Calculated properties

At the rSCAN level, Ta2Co (I4/mcm) (+2% biaxial strain in the (001) plane) shows a density of states within about 0.2 eV of the Fermi level of 0.880 states/eV per atom. At the vdW-DF-cx level, SrCaFeBiO₆ (F-43m, #216) shows a density of states within about 0.2 eV of the Fermi level of 0.262 states/eV per atom, a spin polarisation near the Fermi level of -81.69 % and a largest spin moment on one atom of 2.424 μB. At the DFT-PBEsol level, CuFeCl₄ (Cmmm, #65) shows a density of states within about 0.2 eV of the Fermi level of 0.670 states/eV per atom and a spin polarisation near the Fermi level of -7.41 %. According to DFT-PBE, ordered W₀.₅Mo₀.₅Ru₃ (P-6m2, #187) has a density of states within about 0.2 eV of the Fermi level of 1.009 states/eV per atom. According to DFT (r2SCAN), Hf2ZrTi2N5 (R-3m) (+1.5% uniaxial strain along [0001]) has a density of states within about 0.2 eV of the Fermi level of 0.389 states/eV per atom. According to revPBE, NiCuAl2 (P4/mmm) (+0.5% biaxial strain in the (100) plane) has a density of states within about 0.2 eV of the Fermi level of 0.222 states/eV per atom and a mean Fermi velocity of 9.225 10⁵ m/s. At the revPBE level, Pt (Fm-3m, #225) shows a density of states within about 0.2 eV of the Fermi level of 1.929 states/eV per atom and a mean Fermi velocity of 3.934 10⁵ m/s. According to WC, MoAl₂ (I4/mmm, #139) has a density of states within about 0.2 eV of the Fermi level of 0.919 states/eV per atom and a mean Fermi velocity of 3.051 10⁵ m/s.